First-principles data

With DFT-r2SCAN, we obtain for AlGa₃Zn₄Ba₂ (P-4m2) a ρ × λ (worst axis) of 20.9 ×10⁻¹⁶ Ω m².
Calculations on AlRu₄Zr₅ (P4/mmm) with DFT-r2SCAN yield a ρ × λ (worst axis) of 38.9 ×10⁻¹⁶ Ω m².